First-principles data

We ran rev-vdW-DF2 on the band of the O-H stretch of OH bonded to Si (the higher in wavenumber of 2 such; one mode per cell) at the reacting site after the step O-SiMe3* + Si2Cl6 → O-Si(SiCl3)Cl2* + SiMe3Cl (earlier: SiMe3(NMe2) binds at O-H and loses NMe2 as HNMe2; SiCl3 = trichlorosilyl) on α-cristobalite SiO₂(101) with a single-silanol density of 4.9 nm⁻² (A_cell = 1.6 nm²) (remark: the product may have lower forms) and found that its mean length of the stretching bonds is 0.971 Å.